Compound; System; Method; Remark; Result
(101) surface of α-cristobalite SiO2 with a single-silanol density of 4.9 nm⁻²; etch step (*O)SiF2(CH3) + HCl(g) → *OH + SiClF2(CH3)(g) (HCl breaking the last Si-O back bond), periodic slab with a lateral area of 1.63 nm²; transition-state theory on RPBE//r2SCAN+rVV10; "r2SCAN+rVV10 missed its lab check on barriers; this method's largest rise lies between other states"; "log10 of the rate of crossing the barrier in s⁻¹ (from the gas at 1 Torr, per free site, 25 °C) -21.3; log10 of the rate of crossing the barrier in s⁻¹ (from the gas at 1 Torr, per free site, 250 °C) -11.4; log10 of the rate of crossing the barrier in s⁻¹ (from the gas at 1 Torr, per free site, 600 °C) -6.0"
otherwise H-covered Ge(110); reaction BCl3(g) → BCl2* + Cl* (dissociative adsorption) at two bonded surface atoms (bare Ge and bare Ge), 1.36 nm² cell; transition-state theory on HSE06-D3(BJ)//r2SCAN+rVV10; "r2SCAN+rVV10 missed its lab check on barriers; a barrierless path may exist"; "log10 of the rate of crossing the barrier in s⁻¹ (from the gas at 1 Torr, per free site, 400 °C) 4.3; log10 of the rate of crossing the barrier in s⁻¹ (from the gas at 1 Torr, per free site, 500 °C) 4.0; log10 of the rate constant of crossing the barrier in s⁻¹ (from the adsorbed state, 300 °C) 11.4; log10 of the rate constant of crossing the barrier in s⁻¹ (from the adsorbed state, 400 °C) 11.5; log10 of the rate constant of crossing the barrier in s⁻¹ (from the adsorbed state, 500 °C) 11.6"